We ran r2SCAN meta-GGA on NiGeAs (Pmn21) and found that its atomic volume is 15.6 A^3/atom.
We ran r2SCAN+rVV10 on Sc5Se2S6 (P4_332, no. 212) and found that its atomic volume is 21.8 A^3/atom.